## Nb2RhV (Ama2, #40)
DFT (r2SCAN) results
interband imaginary permittivity ε″ at 0.5 eV: 115
interband imaginary permittivity ε″ at 0.75 eV: 87
interband imaginary permittivity ε″ at 1 eV: 62
interband imaginary permittivity ε″ at 1.25 eV: 56
interband imaginary permittivity ε″ at 1.5 eV: 54
interband imaginary permittivity ε″ at 2 eV: 41

## ordered CuGe0.75Si0.25O3 (Pmm2, #25)
r2SCAN+rVV10 results
computed bandgap energy: 1.69 eV